Crystal & Space group & Case & Theory & Electron affinity χ [eV] \\
\hline
Ca2ScSbO6 & P21/c & (001) surface, ending in 2 O over ScSb, from the bulk band edges & HSE & 1.48 \\
Ba$_5$Cd$_2$Sb$_4$O$_2$(001) & #12 & top layer Ba, then O, from the bulk band edges & HSE & 1.79 \\